DFT results

[ωB97X-D3(BJ)] silylation channel of the gas-phase SiF₄ + Si₂H₆ reaction leading to SiH₃SiF₃ + SiH₃F: ΔS of reaction at 1 bar and 298 K = 20.2 J/(mol K), ΔZPE of reaction = 0.7 kJ mol⁻¹